We ran r2SCAN on r2SCAN+rVV10 geometries on a Ta atom (in Cl4Ta; bonded to 4 Cl, and to 2 Si and 2 Ti of the surface) of reacted TaCl5 (split into Cl4Ta (on Si and Ti) and Cl (on Ti)) on bare C54-TiSi2(001) (coverage 0.64 per nm²) (remark: the thin slab distorts; the surface is metastable, as it has a lower form; other products may be lower) and found that its Bader charge on Ta in the ground state is 1.42 e, its Bader charge of Ta with the core hole (hole charge included) is 0.85 e and its core-hole-induced increase in the adsorbate's Bader electron count (overestimates CT) is 1.41.

We ran optB88-vdW//rev-vdW-DF2 on CH3OH* decomposition to CH3* + OH* on an Ni-terminated δ-Ni2Si(100) slab with axes labelled so that b < a < c (remark: not checked against measurements) and found that its ΔEr (each adsorbed species calculated separately) is -0.68 eV.

We ran optB88-vdW//rev-vdW-DF2 on the reaction Al(CH2CHCH2)I2* → Al(CH2CHCH2)I* + I* on Al/Ni-terminated NiAl(110) (remark: the same calculation in rev-vdW-DF2 missed its lab check) and found that its apparent activation energy relative to the gas-phase reactant is -2.15 eV.

When the surface reaction CH3CH2CH2_ads → CH3CHCH2_ads + H_ads on single-crystal Rh(111) is calculated with optB88-vdW//rev-vdW-DF2 (remark: not checked against measurements), the ΔEr (each adsorbed species calculated separately) is -0.44 eV.

We ran B2GP-PLYP-D3(BJ)//ωB97X-D3(BJ) on F⁻ production by DEA to gas-phase CF2ClI with CFClI as the neutral fragment (remark: not checked against measurements) and found that its minimum energy thermochemically required for the reaction at 0 K is 1.34 eV.

We ran ωB97M-V//PBE0-D3(BJ) on gaseous WOF4 (10 Pa diluted in 100 Pa N2) (remark: not checked against measurements) and found that its base-10 logarithm of the equilibrium fraction of formula units that are monomeric at 100 °C is 0.0, its base-10 logarithm of the equilibrium fraction of formula units that are monomeric at 200 °C is 0.0, its base-10 logarithm of the equilibrium fraction of formula units that are monomeric at 300 °C is 0.0 and its base-10 logarithm of the equilibrium fraction of formula units that are monomeric at 400 °C is 0.0.

We ran HSE06 on r2SCAN geometries on an O atom (bonded to 4 Zn; 2.98 Å from the defect) at an O vacancy (charge +2; the missing O was bonded to 4 Zn; nearest metals Zn at 2.1 Å, Zn at 2.3 Å, Zn at 2.3 Å, Zn at 2.4 Å and Zn at 2.9 Å) in amorphous Ga-Zn-O with Ga:Zn = 1:5 (remark: such values missed their lab check; a learned potential made the glass) and found that its ¹⁷O QCC (C_Q) is -1.79 MHz.

We ran ωB97M-V without VV10//ωB97X-D3(BJ) on gaseous Ga(NCO)3 (name: tris(isocyanato)gallium) (remark: not checked against measurements) and found that its static electronic polarizability (αxx + αyy + αzz)/3 is 12.9 Å³.

We ran r²SCAN on fluorine impurity at the CSL Σ5 (210)[001] symmetric tilt boundary in fcc iridium (Ir-site substitution, d = 0.9 Å from the GB plane, GB area per solute 0.83 nm²) (remark: this method missed its lab check) and found that its segregation energy relative to a substitutional site in bulk Ir (negative = favorable segregation) is -1.41 eV.

When an O atom (bonded to 1 In, 1 Ga and 1 Zn at 1.82 to 2.12 Å) in amorphous InGaZnO4 of low density (5.53 g/cm³) (defect-free, quenched sample 1) is calculated with HSE06 on r2SCAN geometries (remark: such values missed their lab check; a learned potential made the glass), the ¹⁷O QCC (C_Q) is 5.03 MHz.

We ran r²SCAN on an As atom occupying an Al lattice site in AlN (charge 0, atom: N with 3 Al at 1.90 to 1.93 Å and 1 As at 1.94 Å, 1.9 Å from the defect) and found that its ground-state Bader charge of N is -2.06 e and its change in N Bader charge relative to the perfect crystal is 0.34 e.

We ran optB88-vdW//r2SCAN+rVV10 on a full inhibitor layer of benzaldehyde (bound by benzaldehyde + H* → C7H7O*) on a-SiO2 (4.1 OH/nm²) (A = 1.45 nm², θ = 3.4 molecules nm⁻²) (remark: r2SCAN+rVV10 missed its lab check on layers' densities and losses; one patch of a glass that a learned potential made; the slab has a lower form; this layer may not form) and found that its reaction energy per molecule, averaged over the layer is -0.66 eV and its reaction energy for refilling the vacancy left by the most weakly bound molecule is -0.69 eV.

When a freestanding (-201)-oriented film of θ-phase Al2O3 (C2/m, 2 cation layers thick) (orientation given in the axes of a 11.8 × 2.9 × 5.6 Å cell, both faces clean) is calculated with r2SCAN+rVV10 (remark: this method missed its lab check; the film left that phase as it relaxed, and what it became depends on the search), the expansion (+) or contraction (−) of the 1–2 cation layer spacing relative to bulk (numbering starts at the face with the higher vacuum level) is -17.3 %.

We ran HSE on Zn replacing Al near the interface of an amorphous Al2O3 layer on amorphous InGaZn4O7 (0.4 Å into the amorphous InGaZn4O7 from interface 1, at a site bonded to 5 O, Fermi level at the VBM of amorphous InGaZn4O7, against hcp Zn and fcc Al) (remark: one site in one model; a hybrid's energy for a metal is a doubtful reference; not checked against measurements) and found that its E_f (q = 0) is 5.58 eV and its E_f (q = -1) is 6.28 eV.

When the 10 O atoms (those within 4 Å of the defect) at an O vacancy holding one H (charge +1; as H on metal; the missing O was bonded to 3 Ga; nearest metals Ga at 1.7 Å, Ga at 2.7 Å, Zn at 3.2 Å, Ga at 3.3 Å and Zn at 3.5 Å) in a-InGaZnO (In:Ga:Zn = 1:2:1) is calculated with r²SCAN (remark: not checked against measurements; a learned potential made the glass; without the cell's charged background, about 0.2 eV higher per unit of positive charge), the site-averaged initial-state O 1s CLBE shift relative to the same sites without the defect is 0.02 eV.

When the reaction AlH(CH3)2Cl* → AlH(CH3)Cl* + CH3* on Al/Sc-terminated Al3Sc(111) is calculated with r2SCAN+rVV10//rev-vdW-DF2 (remark: this method puts whole depositions too far uphill), the ΔEr (each adsorbed species calculated separately) is -0.03 eV.